First-principles data

IrRuSc₂ (space group Fm3̄m, No. 225)
functional: DFT-r2SCAN
electronic density of states near the Fermi level (within about 0.2 eV): 0.427 states/eV per atom
⟨vF⟩: 7.952 10⁵ m/s
VRH shear modulus G: 79.24 GPa
Young's modulus E in the Hill approximation: 205.4 GPa
single-crystal elastic constant C11: 293.3 GPa
single-crystal elastic constant C12: 105.4 GPa

PdTi₂V₃ (space group R3̄m, No. 166)
functional: DFT-PBEsol
V/N: 14.6 Å³ per atom

LaMn2AlGaC (space group P4mm)
functional: DFT-r2SCAN
max. Γ phonon freq. (computed cell): 491.2 1/cm

GaIn₄N₄Sb (space group R3m, No. 160)
functional: DFT-PBEsol
remark: without LO-TO splitting
highest-frequency Γ mode without LO–TO splitting: 659 1/cm

BGa₃N₂P₂ (space group P4̄m2, No. 115)
functional: DFT-r2SCAN
E_form: -0.38 eV atom⁻¹

CaBeZn2O4 (space group I-42m)
functional: SevenNet-l3i5 (machine-learned potential)
single-crystal elastic constant C44: 75.36 GPa
Poisson's ratio (Voigt–Reuss–Hill average): 0.337
speed of sound (longitudinal, polycrystalline): 5.558 km s⁻¹
aggregate shear-wave velocity VS: 2.759 km s⁻¹
elastic Debye temperature θD: 411.1 K

O₆PbSc₂Sn (space group R3, No. 146)
functional: LAK
orientationally averaged effective hole mass (harmonic average): 2.849 m_e

ScTlSnBr6 (space group P312), +0.75% uniaxial strain along [1-100]
functional: DFT-PBEsol
average electronic part of the relative permittivity: 4.692
mean long-wavelength refractive index: 2.166

Cr₂NTa (space group Cmmm, No. 65)
functional: r2SCAN+rVV10
V/N: 11.5 Å³ per atom

AlCo₃GaSr (space group P6₃/mmc, No. 194)
functional: vdW-DF
electronic density of states near the Fermi level (within about 0.4 eV): 1.181 states/eV per atom
spin polarization near EF: -54.47 %
largest single-site spin moment (m_max): 0.749 μ_B

bcc Ba, +3% biaxial strain in the (001) plane
functional: DFT (LDA)
calculated band gap: 0.00 eV
expt.: unstrained Ba (bcc, Im-3m): band gap 0 eV (a metal, no gap)

ordered Ga₀.₇₅Al₀.₂₅P₀.₅As₀.₅ (space group Pmm2, No. 25), at 1.5 GPa
functional: DFT-PBEsol
remark: doubtful
average electronic part of the relative permittivity: 10.95
mean long-wavelength refractive index: 3.309

BeTe₂Zn (space group Pmn2₁, No. 31), -1.2% uniaxial strain along [001]
functional: DFT-PBEsol
V/N: 24.7 Å³ per atom

hafnon (HfO₄Si), +1.5% shear strain between [110] and [001]
functional: DFT-HSE06
calculated band gap: 6.75 eV
expt.: unstrained HfO4Si (amorphous): band gap 6.0 eV

AuCuLu₁₀ (space group I4/mmm, No. 139), +2.4% uniaxial strain along [001]
functional: DFT-r2SCAN
unit-cell edge length a: 4.796 Å
unit cell dimension c: 28.01 Å
volumetric mass density: 10.36 g/cm³
⟨dNN⟩: 3.182 Å
min. Au–1NN distance: 2.974 Å
distance from Au to its farthest first-shell neighbor: 2.974 Å

NbPt₂ (space group I4/mmm, No. 139)
functional: DFT-HSE06
E_form: -0.85 eV atom⁻¹

AgSe₂Y (space group P3m1, No. 156)
functional: DFT-PBEsol
lowest zone-center optical phonon frequency (negative if imaginary): 63.46 1/cm
average electronic part of the relative permittivity: 8.639
average lattice thermal conductivity at 300 K: 1.079 W m⁻¹ K⁻¹
phonon thermal conductivity perpendicular to the c-axis at 300 K: 1.256 W m⁻¹ K⁻¹
c-axis component of the lattice thermal conductivity tensor at 300 K: 0.726 W m⁻¹ K⁻¹
orientation-averaged phonon thermal conductivity at 300 K for isotopically pure material: 1.081 W m⁻¹ K⁻¹

Hf2ZrTi3N6 (space group C2/m), +1.6% uniaxial strain along [100], other dimensions held
functional: DFT-PBEsol
electronic density of states near the Fermi level (within about 0.4 eV): 0.389 states/eV per atom
elastic strain energy: 3.974 meV per atom
uniaxial stress σ (positive in tension): 7.464 GPa

GeSc₂Te₄ (space group R3̄m, No. 166)
functional: DFT-HSE06
calculated band gap: 1.23 eV

Al₆Mn₃NbV₂ (space group Imm2, No. 44)
functional: DFT-r2SCAN
calculated band gap: 0.39 eV

TiMnAl2 (space group P4/mmm)
functional: DFT (LDA)
calculated band gap: 0.00 eV

HfMo3C4 (space group Cmmm)
functional: PET-OMat-S (machine-learned potential)
VRH shear modulus G: 150.4 GPa
Young's modulus E in the Hill approximation: 384.4 GPa
Poisson's ratio (Voigt–Reuss–Hill average): 0.278
speed of sound (longitudinal, polycrystalline): 7.056 km s⁻¹
aggregate shear-wave velocity VS: 3.914 km s⁻¹
elastic Debye temperature θD: 585.9 K

Bi₂PdPt₂ (space group R3̄m, No. 166), +2% biaxial strain in the (0001) plane
functional: DFT (LDA)
V/N: 20.9 Å³ per atom

C₂La₂Pb₃SiW₄ (space group I4mm, No. 107)
functional: mBEEF
calculated band gap: 0.00 eV